Calculated properties

Within DFT-PBEsol, a neutral F vacancy (site 1 of 3) in MgMoF5 (space group C2/c) (28-atom cell, from the pure elements) (remark: not the ground state; doubtful: the cell isn't fully relaxed) is found to have a defect formation energy of 4.68 eV.

Within MS-B86bl, a neutral Pb monovacancy (next to 3 Se and 3 Te) in Pb4SSeTe2 (space group R-3m) (32-atom supercell, elemental reference states) (remark: doubtful: it includes the strain energy of another functional's geometry) is found to have a defect formation energy of 2.01 eV.

A neutral K monovacancy in KIBr2 (space group R-3m) (28-atom supercell, elemental reference states) was studied in DFT-r2SCAN, where its defect formation energy equals 4.51 eV.

A neutral W vacancy (8-fold site) in TaW2MoAs6 (space group Cm) (30-atom cell, from the pure elements) was studied in DFT-r2SCAN, where its defect formation energy equals 2.12 eV.

A neutral Rb vacancy (site 2 of 2) in Rb2Li4SbBi (space group Pmm2) (32-atom cell, from the pure elements) was studied in WC (remark: doubtful: it includes the strain energy of another functional's geometry), where its defect formation energy equals 1.99 eV.

Within AM05, a neutral Rb monovacancy in Rb2SiH5F (space group I4mm) (36-atom supercell, elemental reference states) (remark: doubtful: it includes the strain energy of another functional's geometry) is found to have a defect formation energy of 3.20 eV.

A neutral O vacancy in RaAs2O6 (space group P-31m) (27-atom cell, from the pure elements) was studied in OFR2, where its defect formation energy equals 3.70 eV.

A neutral Pd monovacancy (site 2 of 5) in RhPd12Ag3 (space group P4/mmm) (32-atom supercell, elemental reference states) was studied in MACE-MPA-0 (machine-learned potential), where its defect formation energy equals 1.18 eV.

Within DFT (LDA), neutral K on the Cs site in Cs2K2CdP2 (space group R-3m) (49-atom supercell, elemental reference states) (remark: doubtful: it includes the strain energy of another functional's geometry) is found to have a defect formation energy of 0.32 eV.

Within r2SCAN+rVV10+SOC, neutral Te on the Sb site in trigonal Ge4Sb2Te7 (52-atom supercell, elemental reference states) (remark: doubtful: it includes the strain energy of another functional's geometry) is found to have a defect formation energy of 0.99 eV.

Within DFT-PBEsol, a neutral Al-on-Ta antisite in Ta2Ru5Al3 (space group P-1) (30-atom cell, from the pure elements) is found to have a defect formation energy of 0.05 eV.

Within DFT-r2SCAN, a neutral Nb monovacancy (site 2 of 3) in Nb5W2 (space group I4/mmm) (35-site supercell, μ_W at the W-rich limit) is found to have a defect formation energy of 3.97 eV.

Within DFT-r2SCAN, a neutral Te monovacancy (site 3 of 4) in Mo2VReTe8 (space group Imm2) (24-atom supercell, elemental reference states) (remark: doubtful: it includes the strain energy of another functional's geometry) is found to have a defect formation energy of 2.79 eV.

A neutral F interstitial in Rb2LiCdF6 (space group Fm-3m) (40-atom supercell, elemental reference states) was studied in DFT (LDA) (remark: doubtful: it includes the strain energy of another functional's geometry), where its defect formation energy equals -0.07 eV.

Within N12, a neutral P monovacancy (site 2 of 3) in In2PAs (space group Pmm2) (32-atom supercell, elemental reference states) (remark: doubtful) is found to have a defect formation energy of 2.28 eV.

Within rMS-RPBEl, a neutral Si monovacancy (6-fold site) in Sc3Si5 (space group P31m) (24-site supercell, μ_Sc at the Sc-rich limit) (remark: doubtful: it includes the strain energy of another functional's geometry) is found to have a defect formation energy of -0.32 eV.